Ba2LaOsO6 in R-3 was studied in PBE0, where its site magnetic moment (max.) equals 1.44 μB, its Js equals 0.00 T and its energetic preference for ferromagnetism over the lowest-lying alternative ordering equals -30 meV per magnetic atom.
Within r²SCAN+D4, rhombohedral W₃Se₄ in R-3, #148 is found to have a volume of 21 Å^3/atom.